Calculated properties

surface-fluorinated (1̄11)-oriented monoclinic HfO₂ (fluorine areal density 18.3 nm⁻²), O atom (bonded to C and Si, and to Hf of the surface; one of 2 alike) of intact adsorbed Si(OEt)4, coverage 0.76 per nm² | r2SCAN+rVV10 (remark: the surface is metastable, as it has a lower form; a bond of the surface opens) | bond length O-C: 1.47 Å | bond length O-Si: 1.66 Å | bond length O-Hf (to the surface): 2.28 Å | height above the adsorbate-free surface's top heavy atom: 1.8 Å
Ir(111)-(2×2) with 0.25 ML of O in fcc sites, O atom (in C4CrO4; bonded to C, and to Ir of the surface) of reacted Cr(CO)6 (split into C4CrO4 (on Ir), CO2 (with O from the slab, with no bond to the surface) and CO (on Ir)), coverage 0.98 per nm² | r2SCAN+rVV10 (remark: other products may be lower) | bond length O-C: 1.21 Å | bond length O-Ir (to the surface): 2.23 Å | height above the adsorbate-free surface's top heavy atom: 0.9 Å
hydroxylated rutile SnO₂(110), 4.7 OH_t and 4.7 OH_b per nm², O atom (in C2F3O2; bonded to C; accepting an H bond from O) of the adsorbed product of the step OH* + CF3COOH → O2CCF3* + H2O, coverage 0.78 per nm² | r2SCAN+rVV10 (remark: the product may have lower forms) | bond length O-C: 1.22 Å | hydrogen-bond length from H to its acceptor (accepted from O): 1.53 Å | height above the adsorbate-free surface's top heavy atom: 1.2 Å
4H-SiC, complex of interstitial O and a Ti substitutional on Si, 4H polytype, charge +1, Cs symmetry | HSE06 at r2SCAN's lattice | bond length O-C (at the defect): 1.361 Å
bare Ru(0001), O atom (bonded to C and Si) of intact adsorbed Si(nPr)(OMe)3, coverage 0.63 per nm² | r2SCAN+rVV10 | bond length O-C: 1.43 Å | bond length O-Si: 1.63 Å | height above the adsorbate-free surface's top heavy atom: 4.6 Å
(0001)-oriented wurtzite-phase ZnO, surface-hydroxylated to 5.6 bridging OH groups/nm², O atom (in C9H21O3Ti; bonded to C and Ti, and to Zn of the surface) of the adsorbed product of the step O-H* + Ti(OiPr)4 → O-Ti(OiPr)3* + iPrOH, coverage 0.92 per nm² | r2SCAN+rVV10 (remark: the slab has an unscreened polarization field; the product may have lower forms) | bond length O-C: 1.43 Å | bond length O-Ti: 2.04 Å | bond length O-Zn (to the surface): 1.98 Å | height above the adsorbate-free surface's top heavy atom: 0.7 Å
bare Ge(100) p(2×2) surface with tilted dimers, O atom (bonded to C and Si; one of 3 alike) of intact adsorbed Si(OEt)4, coverage 0.78 per nm² | r2SCAN+rVV10 | bond length O-C: 1.44 Å | bond length O-Si: 1.61 Å | height above the adsorbate-free surface's top heavy atom: 3.4 Å